First-principles data

When a neutral B vacancy defect (Vac_B) in Ni20B6Sn3 in Fm-3m (periodic cell with 29 atoms) is calculated with DFT-PBEsol (remark: doubtful), the cell spin magnetic moment is 0.002 Bohr magnetons and the maximum local spin moment is 0.000 Bohr magnetons. We ran PBE+D3(BJ) on Ti substituting for Sb in SbAlSe3 in P3m1 (14.3% Ti) (remark: doubtful) and found that its cell spin magnetic moment is 0.998 Bohr magnetons and its maximum local spin moment is 0.738 Bohr magnetons. When O substituting for F (O_F) (site 1 of 4) in calcium lead fluoride CaPbF4 in P2_1/m (12.5% O doping) is calculated with PBE+D3, the cell spin magnetic moment is 0.989 Bohr magnetons and the maximum local spin moment is 0.398 Bohr magnetons. When a neutral Na vacancy defect (Vac_Na) (site 4 of 4) in ordered NaMgSb0.75P0.25 in Cm (periodic cell with 48 atoms) is calculated with DFT-PBEsol (remark: doubtful), the cell spin magnetic moment is 0.128 Bohr magnetons and the maximum local spin moment is 0.016 Bohr magnetons. We ran HSE03 on vanadium substituting for Mo (next to 2 S and 4 Se) in MoSSe in Cm (1 out of 8) (remark: doubtful) and found that its cell spin magnetic moment is 0.500 Bohr magnetons and its maximum local spin moment is 0.407 Bohr magnetons. When P substituting for O (P_O) in t-ZrO2 (1 out of 16) is calculated with DFT-PBEsol, the cell spin magnetic moment is 1 Bohr magnetons and the maximum local spin moment is 0.255 Bohr magnetons. When a neutral Cd vacancy defect (Vac_Cd) in cesium yttrium cadmium selenide CsYCdSe3 in Cmcm (periodic cell with 36 atoms) is calculated with PW91 (remark: doubtful: the moment doesn't fit the electron count, so bands are partly filled on this k-mesh), the cell spin magnetic moment is 1.663 Bohr magnetons and the maximum local spin moment is 0.177 Bohr magnetons. When a neutral Br vacancy defect (Vac_Br) in alpha-HfNBr (periodic cell with 24 atoms) is calculated with DFT (LDA), the cell spin magnetic moment is 0.996 Bohr magnetons and the maximum local spin moment is 0.055 Bohr magnetons. We ran mBJ on Al substituting for Si (Al_Si) in MgSiO3 in C2/m (25% Al doping) and found that its cell spin magnetic moment is 1 Bohr magnetons and its maximum local spin moment is 0.642 Bohr magnetons. When Sb substituting for Se (Sb_Se) (site 1 of 3) in aluminum selenide Al2Se3 in Cc (5.56% Sb doping) is calculated with DFT-PBEsol (remark: doubtful), the cell spin magnetic moment is 0.332 Bohr magnetons and the maximum local spin moment is 0.095 Bohr magnetons. When a neutral Cd antisite on the Cu site (Cd_Cu) in copper cadmium titanium sulfide Cu2CdTiS4 in I-42m (periodic cell with 32 atoms) is calculated with DFT-r2SCAN (remark: doubtful: the moment doesn't fit the electron count, so bands are partly filled on this k-mesh), the cell spin magnetic moment is 0.780 Bohr magnetons and the maximum local spin moment is 0.171 Bohr magnetons. We ran DFT-PBE on a neutral Ga vacancy defect (Vac_Ga) (site 3 of 3) in ordered Ga1.5Al0.5S3 in Cm (periodic cell with 30 atoms) and found that its cell spin magnetic moment is 1 Bohr magnetons and its maximum local spin moment is 0.195 Bohr magnetons. When a neutral Ge vacancy defect (Vac_Ge) (next to 6 S) in ordered GeS1.75Se0.25 in R3m (periodic cell with 24 atoms) is calculated with DFT-PBEsol (remark: doubtful), the cell spin magnetic moment is 0.243 Bohr magnetons and the maximum local spin moment is 0.023 Bohr magnetons. When a neutral Sb interstitial (Sb_i) in PbSb2O6-type SrSb2O6 in P-31m (periodic cell with 27 atoms) is calculated with DFT-PBE (remark: doubtful), the cell spin magnetic moment is 0.302 Bohr magnetons and the maximum local spin moment is 0.012 Bohr magnetons. We ran RPBE on Cd substituting for Al (Cd_Al) (next to 1 Al and 3 S) in a sheet of ordered AlSe0.5S0.5 (12.5% Cd doping) and found that its cell spin magnetic moment is 0.930 Bohr magnetons and its maximum local spin moment is 0.079 Bohr magnetons. When a neutral O vacancy in MnO in R-3m (28-atom cell) is calculated with LAK, the cell spin magnetic moment is 0.000 Bohr magnetons and the maximum local spin moment is 4.455 Bohr magnetons. We ran DFT-PBEsol on neutral C at an interstitial site (C_i) in Co-Pt-Ni compound Co2PtNi in Pmmm (periodic cell with 32 atoms) (remark: doubtful) and found that its cell spin magnetic moment is 34.23 Bohr magnetons. When Si substituting for Sb (Si_Sb) in K3SbSe4 in R3c (1 out of 4) is calculated with DFT-PBE, the cell spin magnetic moment is 1 Bohr magnetons and the maximum local spin moment is 0.135 Bohr magnetons. We ran r²SCAN+rVV10 on neutral Li at an interstitial site (Li_i) in CdCl2-type NiI2 (periodic cell with 24 atoms) (remark: doubtful) and found that its cell spin magnetic moment is 0.000 Bohr magnetons and its maximum local spin moment is 1.348 Bohr magnetons. When Ni substituting for Cu (Ni_Cu) in sodium copper selenide NaCuSe in Cmme (+0.8% (110) epitaxial strain, dopant fraction 1/8) is calculated with AM05, the cell spin magnetic moment is 1.074 Bohr magnetons and the maximum local spin moment is 0.693 Bohr magnetons. When Ag substituting for Mg (Ag_Mg) (site 1 of 2) in magnesium sulfide MgS in P6_3mc (1 out of 16) is calculated with DFT-PBEsol (remark: doubtful: the moment doesn't fit the electron count, so bands are partly filled on this k-mesh), the cell spin magnetic moment is 0.838 Bohr magnetons and the maximum local spin moment is 0.175 Bohr magnetons. We ran DFT-PBEsol on a neutral N vacancy defect (Vac_N) (site 4 of 6) in gallium aluminum nitride GaAl2N3 in Cm (periodic cell with 24 atoms) (remark: doubtful) and found that its cell spin magnetic moment is 0.292 Bohr magnetons and its maximum local spin moment is 0.023 Bohr magnetons. We ran HSE06+D3(BJ) on neutral F at an interstitial site (F_i) in gallium aluminum phosphide Ga2AlP3 in P3m1 (periodic cell with 24 atoms) (remark: doubtful) and found that its cell spin magnetic moment is 0.000 Bohr magnetons and its maximum local spin moment is 0.000 Bohr magnetons. When a neutral Sc vacancy in ScAlN2 in P3m1 (36-atom cell) is calculated with BLYP, the cell spin magnetic moment is 3.001 Bohr magnetons and the maximum local spin moment is 0.461 Bohr magnetons. When S substituting for Cl (S_Cl) in Pb2F2ClBr in P4mm (1 out of 4) is calculated with DFT-PBE, the cell spin magnetic moment is 1 Bohr magnetons and the maximum local spin moment is 0.689 Bohr magnetons. When Ag substituting for Hg (Ag_Hg) (site 1 of 4) in ordered HgSe0.75Te0.25 in P3m1 (1 out of 16) is calculated with WC (remark: doubtful: the moment doesn't fit the electron count, so bands are partly filled on this k-mesh), the cell spin magnetic moment is 0.573 Bohr magnetons and the maximum local spin moment is 0.109 Bohr magnetons. When a neutral Zn vacancy defect (Vac_Zn) in wurtzite ZnSe in P6_3mc (periodic cell with 36 atoms) is calculated with DFT-PBEsol (remark: doubtful), the cell spin magnetic moment is 0.475 Bohr magnetons and the maximum local spin moment is 0.052 Bohr magnetons. When a neutral Si vacancy in orthorhombic tridymite (SiO2) in C2221 (36-atom cell) is calculated with DFT-PBE, the cell spin magnetic moment is 4 Bohr magnetons and the maximum local spin moment is 0.713 Bohr magnetons. We ran DFT-PBE on a neutral vanadium vacancy defect (Va_V) in tantalum vanadium oxide Ta2VO6 in P4_2/mnm (periodic cell with 36 atoms) and found that its cell spin magnetic moment is 6.997 Bohr magnetons and its maximum local spin moment is 2.041 Bohr magnetons. When neutral H at an interstitial site (H_i) in indium gallium aluminum nitride InGaAl4N6 in Cm (periodic cell with 36 atoms) is calculated with revTPSS (remark: doubtful: the k-mesh, or the interpolation on it, may be too coarse), the cell spin magnetic moment is 0.926 Bohr magnetons. When Sn substituting for Al (Sn_Al) (site 5 of 5) in gallium aluminum nitride GaAl5N6 in Cm (6.67% Sn doping) is calculated with vdW-DF-C09, the cell spin magnetic moment is 0.926 Bohr magnetons and the maximum local spin moment is 0.210 Bohr magnetons. We ran DFT-r2SCAN on N substituting for O (N_O) (next to 1 Hf and 1 Ti) in HfGeTi2O8 in P3 (12.5% N doping) and found that its cell spin magnetic moment is 1 Bohr magnetons.